Within HSE, AgZnGaSe3 (space group C2221) is found to have a calculated band gap of 1.6 eV.